MACE-MPA-0+D3(BJ) (machine-learned potential) predicts that the (110) surface of pyrite-type ZnSe2 in Pa-3 (4.4 Å film) has a surface energy of 0.5 J/m2.

PBE gives the (11-20) surface of wurtzite BP in P63mc (14.4 Å film) a surface energy of 1.6 J/m2.

PET-MAD-S 1.6 (machine-learned potential) predicts that a (001)-oriented BiPO₄ surface in Cmcm, no. 63 (thickness t = 14.4 Å) has a surface energy of 0.4 J/m2.

r2SCAN predicts that a (010)-oriented NbTiGe₄ surface in Amm2, no. 38 (thickness t = 3.7 Å) (remark: doubtful: it includes the strain energy of another functional's geometry) has a surface energy of 1.6 J/m2.

LDA predicts that the (11-20) surface of NiAs-type NiTe in P63/mmc (6.0 Å film) has a surface energy of 0.8 J/m2.

r2SCAN gives the (11-20) surface of Ca2N in R-3m (5.4 Å film) (remark: doubtful: it includes the strain energy of another functional's geometry) a surface energy of 1.0 J/m2.

PET-OMat-S (machine-learned potential) gives a (112̄0)-oriented CSi₃ surface in R3m, no. 160 (thickness t = 5.1 Å) a surface energy of 1.1 J/m2.

LDA gives the (010) surface of Pt2GeSi in Pmc21 (11.9 Å film) a surface energy of 2.1 J/m2.